Calculated properties

OH-terminated amorphous SiO2 (4.1 OH nm⁻²), reaction O-[C4H12NSi]* + WF6 → O-WF5* + [C4H12NSi]F at a full inhibitor layer of bis(dimethylamino)dimethylsilane (bound by SiMe2(NMe2)2 + H* → SiC4H12N* + C2H7N; 2.1 per nm²), less one molecule per cell,, A = 1.45 nm² per cell / rev-vdW-DF2//r²SCAN+rVV10 (remark: not checked against measurements; one patch of a glass that a learned potential made; the reference layer relaxed to a lower form; the slab has a lower form) / transition-state energy (relative to the separated reactants) 1.74 eV / activation barrier (from the adsorbed state) 2.05 eV / reaction energy (from the separated reactants to the adsorbed products) 0.41 eV / reaction energy (from the separated reactants to the separated products) 0.15 eV